| crystal | system | theory | remark | result |
|---|---|---|---|---|
| the reaction Mo(CH2CHCH2)Cp(CO)2* + H* → Mo(CH2CHCH2)(CO)2* + CpH* on Mo(321) precovered with 10.8 H per nm² | 1.67 nm² cell | harmonic transition-state theory on optB88-vdW//rev-vdW-DF2 | the same calculation in rev-vdW-DF2 missed its lab check on clean surfaces' barriers; an adsorbate's ring lies on the surface, and has nearly left its metal; the barrier may be too high, as the path starts above the reactants' lowest state; a lower path, on which other bonds change too, may exist; the barrier may be too low, as DFT didn't follow the whole path; DFT didn't follow the whole path; may be too fast, as any rise to the separated fragments isn't counted | log10 of the forward rate constant in site⁻¹ s⁻¹ at 200 °C and unit coverages -4.0; log10 of the forward rate constant in site⁻¹ s⁻¹ at 300 °C and unit coverages -0.9; log10 of the forward rate constant in site⁻¹ s⁻¹ at 400 °C and unit coverages 1.4 |
| the reaction Al(CH3)Cl* → Al(CH3)* + Cl* on Rh(100) | - | harmonic transition-state theory on RPBE//rev-vdW-DF2 | the path may rise further; only an estimate, as no saddle converged | log10 k<sub>f</sub>(200 °C) in s⁻¹ 7.3; log10 k<sub>f</sub>(300 °C) in s⁻¹ 8.2; log10 k<sub>f</sub>(400 °C) in s⁻¹ 8.8; log10 of the reverse rate constant in s⁻¹ at 300 °C, per site at unit coverages 3.7 |